compound  space group  functional  magnetic moment [Bohr magnetons per atom]
Mn3MgNa4F12  Cmmm  PBE+U  0.25